DFT results

Formula & Space group & System & expt. & Method & Remark & Electron work function [eV] \\
\hline
YB6 & Pm-3m & (110) surface, 14.4 Å film & YB6 (Pm-3m): work function 2.22 eV (thermionic emission) & SCAN+rVV10 & - & 5.25 \\
Ca₃Zn₂Ga & P3̄m1 & (112̄0) facet, 7.7 Å thick film & - & PBEsol & - & 3.31 \\
V₃Cr₂Ru & P4/mmm & (101) facet, 11.0 Å thick film & - & HSE06 & - & 3.82 \\
HfCu₂Si₂ & I4/mmm & (100) facet, 3.7 Å thick film & - & HLE17 & - & 4.80 \\
TaWCo₄ & P3̄m1 & (101̄0) facet, 4.0 Å thick film & - & EV93 & doubtful & 3.67 \\
Zr2TiCu & - & (110) film, about 11 Å thick & - & LDA & - & 4.06 \\
GeSbTe3 & R3m & sheet, 1 layer & - & LDA & doubtful & 4.94 \\
Au₈Ag₃ & - & (100)-oriented slab, ~13 Å thick ({510} of the parent cubic lattice) & - & HISS & - & 4.75 \\
Ir₂CoAl₄ & R3̄m & (0001) facet, 13.3 Å thick film & - & BEEF-vdW & - & 4.62 \\
CrRh₂Co & I4/mmm & (100) facet, 7.4 Å thick film & - & PBEsol & doubtful & 4.88 \\
Al₈Si & I4/mmm & (101) facet, 10.8 Å thick film & - & r2SCAN & - & 4.31 \\
Au2Ag3 & - & (0001) film, about 12 Å thick ({111} on the underlying cubic axes) & - & PBEsol & - & 4.71 \\